First-principles data

crystal; functional; remark; calculated forbidden gap [eV]; highest occupied level minus bulk valence band maximum [eV]; lowest unoccupied level relative to the bulk CBM [eV]
Σ9 (221)[1-10] symmetric tilt grain boundary in diamond-cubic C; DFT-HSE06; from thin grains and few k-points, so it can be tenths of an eV off; 5.51; -0.19; -0.04